## free pair of neutral hafnium and bismuth atoms, lowest electronic state found
scalar-relativistic r²SCAN results
excitation energy from the lowest to the next electron configuration found at 0.45 Å: 0.74 eV
excitation energy from the lowest to the next electron configuration found at 0.5 Å: 0.28 eV
excitation energy from the lowest to the next electron configuration found at 0.6 Å: 0.21 eV
excitation energy from the lowest to the next electron configuration found at 0.7 Å: 0.63 eV
excitation energy from the lowest to the next electron configuration found at 0.8 Å: 0.93 eV
excitation energy from the lowest to the next electron configuration found at 1 Å: 0.37 eV

## a-InGaZnO₄ at a low density of 5.53 g/cm³, O atom (bonded to 1 In, 1 Ga and 2 Zn; to 1 In and 3 Zn without the defect; 3.56 Å from the defect) at interstitial H (charge -1; as a hydroxyl; nearest metals Zn at 2.4 Å, Zn at 2.6 Å, In at 2.8 Å, Zn at 3.2 Å and In at 3.3 Å)
LAK on r²SCAN geometries results
remark: such values missed their lab check; a learned potential made the glass; metals trap two of the electrons, and in HSE06 such forms are almost never as stable as charge +1; the sign means little, as η is near 1
¹⁷O quadrupole coupling constant (C_Q): -3.20 MHz

## O vacancy near the amorphous Al₂O₃/amorphous InGaZnO₄ interface, 0.4 Å into the amorphous Al2O3 from interface 2, total charge 0, reaction: the O vacancy + H2 → 2 H on its cations
DFT (r2SCAN) results
remark: one path at one site in one model; the H2 is bound to the site; the start is hardly a minimum; not checked against measurements
forward activation energy: 0.01 eV
energy of the final state relative to the initial state: -0.99 eV

## hexagonal TaN (#187), WC-type structure, in compression along [10-10], other stresses relaxed
DFT (PBEsol) results
compressive load per unit instantaneous area at 12% axial shortening: 83.5 GPa
compressive load per unit instantaneous area at 14% axial shortening: 96.3 GPa
compressive load per unit instantaneous area at 16% axial shortening: 102.9 GPa
compressive load per unit instantaneous area at 16.6% axial shortening: 103.3 GPa
compressive load per unit instantaneous area at 17% axial shortening: 103.0 GPa
compressive load per unit instantaneous area at 17.5% axial shortening: 102.3 GPa

## Mo(110)-(2×1) with 0.5 ML of O in threefold hollow sites, surface Mo atom (bonded to O and 10 Mo, and to O and C of the adsorbate; 1.2 Å below the adsorbate-free surface's top heavy atom; one of 2 alike) beside intact adsorbed CoCp(CO)2, coverage 0.89 per nm²
r²SCAN on r²SCAN+rVV10 geometries results
net Bader charge of the molybdenum atom in the ground state: 0.61 e
final-state Bader charge of Mo, including the core-hole charge: 0.15 e
spread of initial-state Mo 3d5/2 binding-energy shifts over like sites (maximum minus minimum): 0.09 eV

## gas-phase ion-pair formation e⁻ + Co(CO)(NO)(NCMe) → Co(NO)(NCMe)⁻ + CO⁺ + e⁻, NCMe: acetonitrile
B2GP-PLYP-D3(BJ)//ωB97X-D3(BJ) results
remark: not checked against measurements
thermochemical threshold Eth(0 K): 14.51 eV

## thermal ALD Ru on Ru(0001), pulse sequence [RuCl₂(CO)₃]2 → N₂H₄, doses: 10 Pa for 2 s then 100 Pa for 10 s, with 5 s purges
a mean-field microkinetic model on rev-vdW-DF2 (worse than guessing on published processes) results
remark: this model missed its lab check; depends on steps whose barriers are unknown; the model has no sink for the precursor's carbon, so any that stays limits growth; rests on which adsorbates are assumed to crowd each other; by-products leave only because the model's crowding weakens their binding
lower limit of the ALD temperature window (scanned from 50 to 400 °C): 250 °C

## SiO₂(101) (α-cristobalite, single SiOH: 4.9 nm⁻²), N atom (in C16H41N4Nb; bonded to H, 2 C and Nb; donating an H bond to O; N-C 1.49 Å, N-Nb 2.38 Å) of reacted Nb(NtBu)(NEt2)3 (turned into C16H41N4Nb (with H2 from the slab, on O)), coverage 0.61 per nm²
r²SCAN ΔSCF on r²SCAN+rVV10 geometries results
remark: its lab check passed, but had no case like this; other products may be lower
BE(N 1s) relative to E_vac of the surface prior to adsorption (single-line experimental calibration): 405.53 eV

## wz-Al₀.₆₇Sc₀.₃₃N with a cation-site Y concentration of 8.33%, (0001) film at +1% biaxial strain, one quasi-random Al28Sc16Y4N48 cell, single domain
DFT (r2SCAN) results
remark: not checked against measurements
second-order elastic constant C11: 271 GPa
second-order elastic constant C12: 140 GPa
second-order elastic constant C13: 128 GPa
second-order elastic constant C33: 177 GPa
second-order elastic constant C44: 103 GPa

## a 2-atom Rh cluster on fluorinated α-Al2O3(0001), with 15.3 bridging F per nm², unreacted with the surface
HSE06+D3(BJ)//r²SCAN+rVV10 results
remark: the same calculation in r2SCAN+rVV10 missed its lab check; the flat form isn't level
energy of the heaped or upright form less the flat-lying form: 0.02 eV

## interstitial O₂ in a-InGaZnO with In:Ga:Zn = 10:1:1, Fermi level at the conduction band minimum, against O2 gas
HSE06 (relaxed in HSE06) results
remark: a learned potential made the glass; not checked against measurements, and a related check on crystals missed; without dispersion
site-to-site spread (1σ) in formation energy next to voids for charge state 0: 0.42 eV
site-to-site spread (1σ) in formation energy next to voids for charge state -1: 0.18 eV
site-to-site spread (1σ) in formation energy next to voids for charge state -2: 0.31 eV

## InF₃(011̄2) surface, ligand transfer F* + Hacac → acac* + HF, which hands acac to a top In atom (originally bonded to 6 F), 1.17 nm² cell
rev-vdW-DF2//r²SCAN+rVV10 results
remark: r2SCAN+rVV10 missed its lab check on barriers; the barrier may be largely the molecule's release from another site; the product has a lower form
overall barrier including desorption (largest rise from any state to a later one): 1.35 eV

## zinc-blende InP (F-43m), H migration by the interstitial mechanism, path: the lowest for long-range travel, charge +1
hybrid DFT (HSE06) results
remark: the same calculation in r2SCAN missed its lab check
volume of migration, defined as +∂Em/∂p: -9.5 Å^3
strain derivative of the migration barrier for biaxial strain in the (001) plane (tensile positive), minimum over orientations: 15 meV/%
maximum ∂Em/∂ε_biax over orientations, (001) plane, tensile strain positive: 86 meV/%
lowest (signed) strain coefficient of the migration energy among orientations, under uniaxial tension along [110]: 5 meV/%
upper limit over orientations of the slope of hopping barrier versus tensile strain, uniaxial loading along [110]: 80 meV/%

## gas-phase reaction Bi(OMe)3 + H2O → Bi(OH)(OMe)2 + MeOH
transition-state theory on ωB97M-V//PBE0-D3(BJ) results
remark: not checked against measurements; the barrier from the reactants' complex may be much higher
log10 of the effective first-order rate constant in s⁻¹ for 100 Pa of coreactant at 200 °C: 0.3
log10 of the effective first-order rate constant in s⁻¹ for 100 Pa of coreactant at 300 °C: 0.7
log10 of the effective first-order rate constant in s⁻¹ for 100 Pa of coreactant at 400 °C: 0.9

## the aqueous cleavage of the In-N bond of In(OH)2(H2O)-NHIn(OH)2(H2O) (a cluster model of InN) by F⁻, 3 further explicit waters, etchant at 1 mol/L, a path on which the metal first binds the new group
LC-ωPBE-D3(BJ)/SMD//B3LYP-D4 results
remark: this method missed its lab check; includes the metal's uptake of water; the metal may hold too few waters; forms with a further bridge, which can be much lower, were left out
G(reactant complex) − G(separated reactants) at 25 °C: -3.0 kJ mol⁻¹
relative Gibbs energy of TS1 (In-F formation, 25 °C, separated reactants taken as zero): 22.1 kJ mol⁻¹
relative Gibbs energy ΔG of the intermediate (bond uncleaved, incoming non-water group bound to the metal, 25 °C, separated reactants as zero): -23.8 kJ mol⁻¹
relative free energy of TS2 at 25 °C (In-N cleavage, separated reactants taken as zero): 48.8 kJ mol⁻¹
G(product complex) − G(separated reactants) at 25 °C: -3.0 kJ mol⁻¹

## dissociation of an isolated PFBr molecule into PBr and F⁻ upon capture of a free electron
r²SCAN-D4//ωB97X-D3(BJ) results
remark: not checked against measurements
thermochemical threshold Eth(0 K): 1.50 eV

## diamond cubic Si (Fd-3m), As on Si's site next to C on Si's site, net spin 0 μB at charge +1 and 1 μB at charge 0
hybrid DFT (HSE06) results
remark: the pair isn't bound at some charges; such values missed their lab check
reorganisation energy λ for q = +1, starting at the q = 0 equilibrium geometry: 0.69 eV
Huang–Rhys factor on the q = +1 potential energy surface, starting from the q = 0 structure: 19
energy of the effective phonon mode at charge +1, 1D configuration coordinate for the +1/0 transition: 36 meV
energy of the effective phonon mode at charge 0, 1D configuration coordinate for the +1/0 transition: 20 meV

## CH₃CH₂NHCH₃ adsorbate on Rh(111)
RPBE//rev-vdW-DF2 results
remark: the same calculation in rev-vdW-DF2 missed its lab check
chemisorption or physisorption energy (negative if bound): -0.26 eV
formation energy taking CH₄(g), NH₃(g) and H₂(g) as reference states: 2.64 eV

## V_In–2H complex near the interface of a-HfO₂ on a-In₃GaZn₂O₈, 3.2 Å into the amorphous In3GaZn2O8 from interface 1
hybrid DFT (HSE06) results
remark: one site in one model
total spin magnetization in charge state -1: 0.00 μB

## (111)-oriented TiN with O on every N site of the next growth layer and H attached to one of every three such O atoms, Cl atom (bonded to Mo, and to Ti of the surface; Cl-Mo 2.61 Å, Cl-surface Ti 2.39 Å) of intact adsorbed MoOCl4, coverage 1.08 per nm²
PBEsol ΔSCF on r²SCAN+rVV10 geometries results
remark: not checked against measurements; an idealized termination; a bond of the surface opens
Cl 2p3/2 binding energy shift relative to Cl bonded to Mo in gas-phase MoOCl₄ (work function of the adsorbate-free surface added): -3.68 eV

## amorphous InGaZnO_x (In/Ga/Zn molar ratio 1/1/2), O atom (bonded to 1 Ga and 3 Zn; 2.97 Å from the defect) at an O vacancy (charge +2; the missing O was bonded to 1 In and 3 Zn; nearest metals Zn at 2.0 Å, Zn at 2.0 Å, Zn at 2.3 Å, In at 2.4 Å and In at 3.3 Å)
DFT (r2SCAN) results
remark: such values missed their lab check; a learned potential made the glass; includes a lasting rearrangement of the glass
¹⁷O quadrupole coupling constant (C_Q): -2.87 MHz
EFG tensor asymmetry: 0.75

## biaxially strained (−3.0%) clean Ge(001)-(2×1), neutral Si atom on Ge's site, 1.20 nm² cell
r²SCAN+rVV10 results
bond-averaged d(Si–host) for Si in the surface atomic layer: 2.38 Å
average bond length between Si in the second atomic layer and its host neighbors: 2.41 Å
mean length of the Si atom's bonds to the host (in the third atomic layer (between the dimer rows)): 2.39 Å
mean length of the Si atom's bonds to the host (in the third atomic layer (under a dimer row)): 2.38 Å
mean length of the Si atom's bonds to the host (in the fourth atomic layer (between the dimer rows)): 2.40 Å
mean length of the Si atom's bonds to the host (in the fourth atomic layer (under a dimer row)): 2.36 Å

## Ge (Fd-3m), perfect 60° dislocation, Burgers vector 1/2⟨110⟩, line along ⟨110⟩, glide plane (111), core structure: shuffle set, reconstructed, split or spread over 6 Å, dipole array with cores 18 Å apart
dielectric-dependent r²SCAN hybrid on r²SCAN geometries results
remark: the same calculation in r2SCAN missed its lab check; the cell has little or no gap, so it may not be converged; a split core, whose energy depends on the cell; depends a little on where the elastic correction puts the line; an electronic state is unsure; the structures' cores lie at unlike spacings
core energy relative to the lowest-energy core structure in r2SCAN: 0.056 eV/Å

## loss of H⁻ from gaseous CH₂SiH₃⁻ to give SiH₂CH₂, parent molecule: silylmethyl radical
ωB97M-V//ωB97X-D3(BJ) results
remark: not checked against measurements
fragmentation energy at 0 K: 2.64 eV